First-principles data

* amorphous MoO3 with 4.1 OH per nm² (a model of molybdenum's native oxide), reaction SiMe2(NMe2)2 → SiMe2(NMe2)* + NMe2* (SiMe2(NMe2)2 = bis(dimethylamino)dimethylsilane), 1.46 nm² cell: optB88-vdW//r2SCAN+rVV10 (remark: r2SCAN+rVV10 missed its lab check on barriers; a structure isn't fully relaxed; an electron probably moves on adsorption; one patch of a glass that a learned potential made; the adsorbed molecule is an ion) activation barrier (from the adsorbed state) 1.13 eV
* methylated a-SiO2 slab modeling SiOCH, bearing 2.8 Si-CH3 groups and 1.4 OH groups per nm², reaction C3H9OSi* + H* → C3H10OSi at a full inhibitor layer of (diethylamino)trimethylsilane (bound by SiMe3(NEt2) + H* → SiC3H9* + C4H11N; 0.7 per nm²), slab cell with a surface area of 1.45 nm²: ωB97M-V//r2SCAN+rVV10 (remark: r2SCAN+rVV10 missed its lab check on layers' densities and losses; from a constrained structure, not a true saddle; one patch of a glass that a learned potential made; the products lie above the transition state; the saddle may be that of another motion; the slab may have a lower form) activation barrier 5.63 eV
* tetragonal SrTiO3(001) (clean, TiO2-terminated), etch step *Ti + *OH + HCl(g) → *Ti-Cl + H2O(g) (HCl turning OH into H2O, with its Cl going to Ti; once the site has reacted with 1 HCl), A = 1.21 nm² per surface cell: HSE06-D3(BJ)//r2SCAN+rVV10 (remark: not checked against measurements; a barrierless path may exist; the barrier may be largely the molecule's release from another site) activation barrier (from the adsorbed state) 0.41 eV, transition-state energy (relative to the separated reactants) -0.53 eV, reverse barrier (from the adsorbed products) 0.56 eV
* Si(111) covered by 1 ML H (one per top Si atom), etch step (*Si)GeBr3 → *SiBr + GeBr2(g) (GeBr2 leaving), A = 1.15 nm² per surface cell: rev-vdW-DF2//r2SCAN+rVV10 (remark: r2SCAN+rVV10 missed its lab check on barriers) activation barrier 0.88 eV, reverse barrier (from the adsorbed products) 0.71 eV
* OH/NH-covered β-Si3N4(0001), with 6.0 OH nm⁻² and 6.0 NH nm⁻², reaction N-H* + hexyne → N-(hexyne·H)* (hexyne = 3-hexyne), slab cell with a surface area of 1.50 nm²: ωB97M-V//r2SCAN+rVV10 (remark: r2SCAN+rVV10 missed its lab check on barriers; a higher saddle may lie on the way; an unconfirmed saddle; the slab has a lower form) activation barrier (from the adsorbed state) 4.09 eV, transition-state energy (relative to the separated reactants) 3.40 eV
* hydroxylated α-Al2O3(0001), with 15.3 bridging OH per nm², reaction O-H* + O-AlMe(OiPr)* → (O)2Al(OiPr)* + CH4 (later ligand exchange; following O-H* + AlMe2(OiPr) → O-AlMe(OiPr)* + CH4; the grafted Al is bonded to one O and one OH of the surface), 1.37 nm² cell: rev-vdW-DF2//r2SCAN+rVV10 (remark: r2SCAN+rVV10 missed its lab check on barriers) activation barrier 0.99 eV, reverse barrier (from the adsorbed products) 1.72 eV
* bare TiN(100), reaction Si(nBu)(OH)3 → C4H11O3Si* + H* (by O-H scission, with the H going to the surface's N; Si(nBu)(OH)3 = butyltrihydroxysilane), 1.16 nm² cell: rev-vdW-DF2//r2SCAN+rVV10 (remark: r2SCAN+rVV10 missed its lab check on barriers) activation barrier (from the adsorbed state) 0.51 eV, transition-state energy (relative to the separated reactants) -1.26 eV
* clean (001) surface of C54-TiSi2, reaction HfCpCl3 → HfCl3* + C5H5* (HfCpCl3 = trichloro(cyclopentadienyl)hafnium), slab cell with a surface area of 1.57 nm²: RPBE//r2SCAN+rVV10 (remark: r2SCAN+rVV10 missed its lab check on barriers; a higher saddle may lie on the way; includes a rearrangement of the surface; other bonds change too; the slab has a lower form) activation barrier (from the adsorbed state) 0.56 eV
* clean InP(110) surface, reaction CBr4(g) → CBr3* + Br* (dissociative adsorption; CBr3 goes to the P atom and Br to the In atom) at two top atoms that surface each other across a trough (bare In and bare P), lateral cell area of 1.47 nm²: RPBE//r2SCAN+rVV10 (remark: r2SCAN+rVV10 missed its lab check on barriers; its electronic state is in doubt) activation barrier (from the adsorbed state) 0.95 eV, transition-state energy (relative to the separated reactants) 1.04 eV, overall barrier (largest rise from any state to a later one) 1.04 eV
* pristine Ru(0001), reaction benzotriazole → C6H5N3* (with its ring open), slab cell with a surface area of 1.01 nm²: optB88-vdW//r2SCAN+rVV10 (remark: r2SCAN+rVV10 missed its lab check on barriers) activation barrier (from the adsorbed state) 0.12 eV, transition-state energy (relative to the separated reactants) -2.34 eV
* H-passivated Si(001)-2×1, except at the reaction site, with a single C atom in the closest non-bonded top-layer site of the same type, reaction SiH2Cl2(g) → SiH2Cl* + Cl* (dissociative adsorption) at the two atoms of one dimer (bare Si and bare Si), lateral cell area of 2.36 nm²: HSE06-D3(BJ)//r2SCAN+rVV10 with a CCSD(T) cluster correction (remark: r2SCAN+rVV10 missed its lab check on barriers) activation barrier (from the adsorbed state) 0.29 eV, transition-state energy (relative to the separated reactants) -0.21 eV, reverse barrier 2.17 eV, overall barrier (largest rise from any state to a later one) 0.29 eV
* otherwise clean Si(001)-2×1, with one Ga atom in the nearest like top site that isn't bonded to the site, reaction H* + H* → H2(g) (recombinative desorption) at neighbouring atoms of two dimers in one row (Si-H and Si-H), 2.36 nm² cell: rev-vdW-DF2//r2SCAN+rVV10 (remark: r2SCAN+rVV10 missed its lab check on barriers; a bare dimer is flat rather than buckled in some state) activation barrier 1.99 eV, reverse barrier (from the adsorbed products) 0.03 eV
* amorphous HfO2 with 6.7 OH per 100 Å² of surface, reaction O-H* + HfCp2Cl2 → O-Hf(C5H5)2Cl* + HCl (HfCp2Cl2 = dichlorobis(cyclopentadienyl)hafnium), slab cell with a surface area of 1.19 nm²: r2SCAN+rVV10 (remark: this method missed its lab check on barriers; one patch of a glass that a learned potential made) activation barrier (from the adsorbed state) 0.78 eV, transition-state energy (relative to the separated reactants) -0.56 eV
* clean Si(001)-2×1, with one Ge atom in the nearest like top site that isn't bonded to the site, reaction Si2H6(g) → Si2H5* + H* (dissociative adsorption) at the two atoms of one dimer (bare Si and bare Si), 2.36 nm² cell: HSE06-D3(BJ)//r2SCAN+rVV10 (remark: r2SCAN+rVV10 missed its lab check on barriers) activation barrier (from the adsorbed state) 0.25 eV, transition-state energy (relative to the separated reactants) -0.58 eV, reverse barrier 2.08 eV, overall barrier (largest rise from any state to a later one) 0.25 eV
* amorphous InGaZnO4 with 6.9 OH per 100 Å² of surface, reaction BuSH → SBu* + H* (by S-H scission; BuSH = butanethiol), slab cell with a surface area of 1.16 nm²: r2SCAN+rVV10 (remark: this method missed its lab check on barriers; a lower path may exist; one patch of a glass that a learned potential made; the slab has a lower form) activation barrier (from the adsorbed state) 0.54 eV, transition-state energy (relative to the separated reactants) -0.47 eV
* Ge(100)-(2×1) with OH-Ge-Ge-H dimers, all oriented the same way along the row, reaction O-H* + AlCl3 → O-AlCl2* + HCl (first ligand exchange), lateral cell area of 1.28 nm²: ωB97M-V//r2SCAN+rVV10 (remark: r2SCAN+rVV10 missed its lab check on barriers) activation barrier (from the adsorbed state) 1.01 eV, transition-state energy (relative to the separated reactants) -1.42 eV, reverse barrier (from an intermediate) 0.18 eV, overall barrier (largest rise from any state to a later one, desorption included) 1.12 eV
* amorphous Si2N2O slab bearing NH2 (1.7 nm⁻²), OH (3.4 nm⁻²) and NH (3.4 nm⁻²), reaction NH2* + BuSH → SBu* + NH3 (BuSH = butanethiol), slab cell with a surface area of 1.18 nm²: ωB97M-V//r2SCAN+rVV10 (remark: r2SCAN+rVV10 missed its lab check on barriers; its edge-sharing tetrahedra may be unusually reactive; one patch of a glass that a learned potential made; the slab has a lower form) activation barrier (from the adsorbed state) 1.12 eV, transition-state energy (relative to the separated reactants) 0.39 eV
* bare Cu(111), reaction SiPh(OMe)3 → SiPh(OMe)2* + OMe* (SiPh(OMe)3 = trimethoxy(phenyl)silane), 1.48 nm² cell: r2SCAN+rVV10 (remark: this method missed its lab check on barriers) activation barrier (from the adsorbed state) 1.14 eV, transition-state energy (relative to the separated reactants) -0.39 eV
* bare Mo(110), reaction C2H5S* → C2H5* + S* at a full inhibitor layer of diethyl sulfide (bound by Et2S → C2H5S* + C2H5*; 2.6 per nm²), 1.54 nm² cell: rev-vdW-DF2//r2SCAN+rVV10 (remark: r2SCAN+rVV10 missed its lab check on layers' densities and losses; other bonds change too; the reference surface relaxed to a lower form) activation barrier 0.49 eV
* fluorinated β-Ga2O3(010) with 11.6×10¹⁴ F/cm², ligand transfer F* + GaCl3 → Cl* + GaFCl2, which hands Cl to a top Ga atom (originally bonded to 3 F and 2 O), A = 1.37 nm² per surface cell: ωB97M-V//r2SCAN+rVV10 (remark: r2SCAN+rVV10 missed its lab check on barriers; a higher saddle may lie on the way; a lower path may exist; the surface is metastable, as it has a lower form) activation barrier (from the adsorbed state) 0.71 eV, transition-state energy (relative to the separated reactants) -1.20 eV, reverse barrier (from the adsorbed products) 0.29 eV
* BPSG with an atomic ratio B:P:Si = 3:2:14 (modeled as Si28B6P4O75), reaction P-O + NH3 → P-NH2 + H-O of one molecule with one P-O bond, on average for 3 bonds taken as representative: r2SCAN+rVV10 (remark: barely checked against measurements; the glass is a bond-switching model; probably about 0.2 eV too low, to judge by coupled cluster on molecules; at some sites a higher saddle may lie on the way; at some sites the H passes by way of another atom; at some sites it includes the molecule's move from another atom, where it may react more easily) activation barrier (from the molecule's lowest state beside the bond) 2.06 eV
* α-AlF3(01-12) with one extra AlF3 formula unit, ligand transfer F* + SiCl4 → Cl* + SiFCl3, which hands Cl to the added Al atom (originally bonded to 5 F), A = 1.92 nm² per surface cell: r2SCAN+rVV10 (remark: this method missed its lab check on barriers; a higher saddle may lie on the way; the barrier may be largely the molecule's release from another site) activation barrier (from the adsorbed state) 1.25 eV, transition-state energy (relative to the separated reactants) 0.54 eV, reverse barrier (from the adsorbed products) 0.97 eV
* bare anatase TiO2(101), etch step CHF3(g) → CHF2 (on 1 O and 1 Ti) + F (on 1 Ti) (CHF3 breaking its C-F bond), 1.16 nm² cell: HSE06-D3(BJ)//r2SCAN+rVV10 (remark: not checked against measurements) activation barrier (from the adsorbed state) 1.81 eV, transition-state energy (relative to the separated reactants) 1.37 eV, reverse barrier 2.54 eV, overall barrier (largest rise from any state to a later one) 1.81 eV
* hydrogen-passivated silicon (001) 2×1 surface with one buried P atom just under the reaction site, reaction PH3(g) + H* → PH2* + H2(g) (exchange with a surface group; the two bonds swap partners) at a surface Si atom, lateral cell area of 2.36 nm²: r2SCAN+rVV10 (remark: not checked against measurements) activation barrier (from the adsorbed state) 1.97 eV, transition-state energy (relative to the separated reactants) 1.75 eV, reverse barrier (from the adsorbed products) 2.06 eV, overall barrier (largest rise from any state to a later one, desorption included) 1.97 eV